Simulation summary

[r²SCAN+rVV10] NbW2MoS8 in Pmm2, neutral S-on-W antisite (site 1 of 2), 24-atom cell: electronic density of states near the Fermi level (within about 0.4 eV) = 0.365 states/eV per atom
[r²SCAN+rVV10] Ag5Al in Cmmm, neutral Ag vacancy (site 3 of 3), calculated in a cell of 36 atoms: electronic density of states near the Fermi level (within about 0.4 eV) = 0.292 states/eV per atom